We ran RPA@r²SCAN on PtS (platinous sulfide) (space group Fm-3m) and found that its enthalpy of formation is 0.01 eV per atom. As measured, PtS (P42/mmc) has a formation enthalpy of -19.86 kcal/mol (298 K). When Pd<sub>3</sub>MoSi<sub>5</sub> (space group P3m1) is calculated with LDA (remark: doubtful: it includes the strain energy of another functional's geometry), the enthalpy of formation is -0.17 eV per atom. When La4Zn2Ga (space group R-3m) is calculated with PBEsol, the enthalpy of formation is -0.25 eV per atom. We ran PBEsol on Bi<sub>2</sub>Hf (space group Pnma) and found that its enthalpy of formation is -0.16 eV per atom.